DFT results

The reaction SiH4(g) → SiH3* + H* (dissociative adsorption; SiH3 goes to the Ge atom and H to the Ga atom) at the two atoms of one dimer (bare Ge and bare Ga) on bare germanium (001) wafer surface, 2×1 reconstructed (2.56 nm² supercell) was studied in RPBE//r²SCAN+rVV10 (remark: not checked against measurements), where its precursor-state adsorption energy before reaction (negative = bound) equals 0.12 eV and its product energy referenced to the separated reactants equals -0.36 eV.
CH* on N/Ti-terminated TiN(100) (supercell area of 1.07 nm²) was studied in rev-vdW-DF2 (remark: not checked against measurements), where its integral formation energy per adsorbate at 0.9 nm⁻², CH<sub>4</sub>(g)/H<sub>2</sub>(g) references equals 2.41 eV, its integral formation energy per adsorbate at 3.7 nm⁻², CH<sub>4</sub>(g)/H<sub>2</sub>(g) references equals 2.38 eV, its integral formation energy per adsorbate at 5.6 nm⁻², CH<sub>4</sub>(g)/H<sub>2</sub>(g) references equals 2.39 eV, its integral formation energy per adsorbate at 7.5 nm⁻², CH<sub>4</sub>(g)/H<sub>2</sub>(g) references equals 2.40 eV, its integral formation energy per adsorbate at 9.3 nm⁻², CH<sub>4</sub>(g)/H<sub>2</sub>(g) references equals 2.44 eV and its integral formation energy per adsorbate at 11.2 nm⁻², CH<sub>4</sub>(g)/H<sub>2</sub>(g) references equals 2.46 eV.